Simulation summary

Ge2Bi2S5 (space group P-3m1) | rVV10 (remark: without LO-TO splitting) | ω$_{max}$(Γ) 261 1/cm
alpha-SnS, +3% biaxial strain in the (001) plane | DFT-LDA | computed lowest direct band-gap energy E$_{dir}$ 0.789 eV [experimental value: unstrained SnS (orthorhombic, Pnma): smallest direct gap = 1.3 eV (bulk)]
Ba$_{2}$YAg$_{5}$S$_{6}$ (space group C2/m) | DD-r²SCANH | computed band-gap energy 2.38 eV
RbY$_{2}$InS$_{4}$ (space group P$\bar{6}$m2), -1% biaxial strain in the (11-20) plane | CHGNet 0.3.0 (machine-learned potential) | ΔE vs. the undeformed cell 0.812 meV atom⁻¹ | half-trace of the in-plane stress tensor (compression negative) -0.468 GPa